Calculated properties

GeH3BCl5AsSi [P21/m], P = 1 GPa / r2SCAN+rVV10 / mean electron effective mass 1.88 m_e
Fe7Ni9 [I4/mmm] / SevenNet-0 (machine-learned potential) (remark: not the ground state; doubtful: it relaxed to a cell whose proportions differ from the given one's by over 8%; without LO-TO splitting) / highest zone-center phonon frequency 282 cm-1
InGa4Al2Sb7 [R3m], biaxially strained by -4.5% in the (0001) plane, cell otherwise fixed / HSE / computed smallest direct gap 0.981 eV
Cs2Na2Mg4Sb3As [I4mm] / HSE / density 3.529 g/cm³ / mean distance to the nearest neighbour 3.064 Å / lattice constant a 6.622 Å / lattice constant c 18.23 Å / mean distance from the Na site to its 8 nearest neighbours 3.357 Å
LaCoZn3 [Pm-3m] / SCAN / density of states within about 0.2 eV of the Fermi level 0.621 states/eV per atom / spin polarisation near the Fermi level -5.65 % / largest spin moment on one atom 1.175 μB
Zr6CrSb2 [P-62m], -1.5% axial strain in the [1-100] direction / r²SCAN / lattice constant a 7.717 Å / lattice constant c 3.706 Å / density 7.238 g/cm³ / mean distance to the nearest neighbour 2.830 Å / shortest distance from Cr to its first shell of neighbours 2.591 Å / longest distance from Cr to its first shell of neighbours 2.645 Å
La2Hf2O5Se2 [I4/mmm], under biaxial strain of +0.75% in the (001) plane / r²SCAN / volume 18.6 Å³/atom
VCu [P4/mmm] / GGA-PBEsol / formation energy 0.11 eV/atom